First-principles data

* hexagonal Fe<sub>3</sub>Mo<sub>2</sub>Si (space group P6<sub>3</sub>/mmc): DFT (r2SCAN) d ln M/d ln V 1.16, bulk modulus 217 GPa
* Sc3CAs (space group Cmcm): DFT (r2SCAN) d ln M/d ln V 0.33, bulk modulus 106 GPa